Simulation summary

Calculations on 2H-WTe2 (space group P6_3/mmc) (-1.5% uniaxial strain along [11-20]) with r²SCAN+rVV10 (remark: doubtful) yield a threshold energy for strong absorption (10 per micrometer) of 1.492 eV.

With r2SCAN, we obtain for RbIBr6 (space group R-3m) a threshold energy for strong absorption (10 per micrometer) of 1.114 eV, an index of refraction at 589 nm of 2.003, an index of refraction at 193 nm of 1.660 and an extinction coefficient at 193 nm of 0.225.

With r²SCAN+D3(BJ), we obtain for CuC2N3 (space group Cmcm) (+1.2% shear strain between [001] and [100]) a threshold energy for strong absorption (10 per micrometer) of 2.788 eV, a reflectivity at 589 nm of 17.53 %, an index of refraction at 589 nm of 2.441, an extinction coefficient at 589 nm of 0.000, an index of refraction at 193 nm of 1.606 and an extinction coefficient at 193 nm of 1.156.

Calculations on TiSeS4 (space group P2/m) (-3.6% biaxial strain in the (100) plane, other dimensions held) with r²SCAN+D3(BJ) yield a threshold energy for strong absorption (10 per micrometer) of 1.130 eV, a reflectivity at 589 nm of 36.99 %, an index of refraction at 589 nm of 3.111, an extinction coefficient at 589 nm of 1.688, an index of refraction at 193 nm of 0.959 and an extinction coefficient at 193 nm of 2.196.

With PBEsol, we obtain for Ge2C3 (space group C2/m) (on the lattice of Si2C3) a threshold energy for strong absorption (10 per micrometer) of 2.516 eV, a reflectivity at 589 nm of 33.85 %, an index of refraction at 589 nm of 3.764, an extinction coefficient at 589 nm of 0.257, an index of refraction at 193 nm of 3.056 and an extinction coefficient at 193 nm of 2.438.

Calculations on Sr2HfTiO6 (space group P4/mmm) with r2SCAN yield a threshold energy for strong absorption (10 per micrometer) of 3.605 eV, a reflectivity at 589 nm of 15.24 %, an index of refraction at 589 nm of 2.281, an extinction coefficient at 589 nm of 0.000, an index of refraction at 193 nm of 2.186 and an extinction coefficient at 193 nm of 0.479.

With PBEsol, we obtain for palmierite-type V2Ba3O8 (+0.5% uniaxial strain along [1-100]) a threshold energy for strong absorption (10 per micrometer) of 3.948 eV, a reflectivity at 589 nm of 15.06 %, an index of refraction at 589 nm of 2.268, an extinction coefficient at 589 nm of 0.000, an index of refraction at 193 nm of 2.493 and an extinction coefficient at 193 nm of 1.094.

In experiments on CO2 (solid, Pa-3), the refractive index is 1.41 (at 589 nm). With HSE06+D3, we obtain for CO2 (space group R-3m) a threshold energy for strong absorption (10 per micrometer) of 10.04 eV, a reflectivity at 589 nm of 3.193 %, an index of refraction at 589 nm of 1.435, an extinction coefficient at 589 nm of 0.000, an index of refraction at 193 nm of 1.549 and an extinction coefficient at 193 nm of 0.000.